First-principles data

[r2SCAN+SOC] Ti2GaC MAX phase (space group P6_3/mmc), tungsten substitutional on titanium, on 1 of 16 sublattice sites: ΔE_sub = 0.99 eV
[rMS-RPBEl] cubic Cu6InO8 (space group Fm-3m), cadmium substitutional on indium, on 1 of 4 sublattice sites (remark: doubtful: it includes the strain energy of another functional's geometry): ΔE_sub = 2.07 eV
[vdW-DF2] orthorhombic ZrCuGe (space group Pnma), hafnium substitutional on zirconium, on 1 of 8 sublattice sites (remark: doubtful: it includes the strain energy of another functional's geometry): ΔE_sub = 0.37 eV
[MACE-MPA-0 (machine-learned potential)] AlB2-type magnesium diboride (space group P6/mmm), molybdenum substitutional on magnesium, on 1 of 8 sublattice sites: ΔE_sub = -1.17 eV
[r2SCAN+D3(BJ)] YAlCO (space group R-3m), As substituting for C, 1 in 8 (remark: doubtful): ΔE_sub = -0.57 eV
[DFT-HSE06] cubic Fe5Al8 (space group I-43m), nickel substitutional on aluminum (11-fold site), on 1 of 16 sublattice sites (remark: doubtful: it includes the strain energy of another functional's geometry): ΔE_sub = -1.19 eV
[MS1] tetragonal RuIrCu2Al8 (space group P422), silver substitutional on copper (next to 8 Al and 2 Ru), on 1 of 8 sublattice sites (remark: doubtful: it includes the strain energy of another functional's geometry): ΔE_sub = 0.82 eV
[BEEF-vdW] orthorhombic Ag2BiInS4 (space group Pmn2_1), mercury substitutional on indium, on 1 of 4 sublattice sites (remark: doubtful: it includes the strain energy of another functional's geometry): ΔE_sub = 2.08 eV
[DFT-PBEsol] A15 Mo3Ge, nickel substitutional on germanium, on 1 of 8 sublattice sites: ΔE_sub = 0.52 eV
[BLYP] cubic ZrAu2Al (space group Fm-3m), hafnium substitutional on zirconium, on 1 of 8 sublattice sites (remark: doubtful: it includes the strain energy of another functional's geometry): ΔE_sub = 0.23 eV
[DFT-HSE06] Ta3W2Mo2P7 (space group P3m1), Mn substituting for W (site 1 of 2), 1 in 6 (remark: doubtful: it includes the strain energy of another functional's geometry): ΔE_sub = 2.25 eV
[SevenNet-l3i5+D3(BJ) (machine-learned potential)] orthorhombic strontium stannate (space group Cmcm), silicon substitutional on tin, on 1 of 6 sublattice sites: ΔE_sub = -1.45 eV
[PET-OMat-S (machine-learned potential)] Ti2MoCo (space group Fm-3m), Hf substituting for Ti, 1 in 16: ΔE_sub = 0.33 eV
[DFT-PBEsol] tetragonal MgLaPdSi2 (space group I-4m2), arsenic substitutional on silicon, on 1 of 10 sublattice sites: ΔE_sub = -0.46 eV
[MACE-MPA-0 (machine-learned potential)] Pb5S2Se2Te (space group Cm), In substituting for Pb (next to 3 S and 3 Se), 1 in 15: ΔE_sub = 0.44 eV
[MACE-MPA-0 (machine-learned potential)] hexagonal Ti5In3 (space group P6_3/mcm), lead substitutional on indium, on 1 of 12 sublattice sites: ΔE_sub = 0.06 eV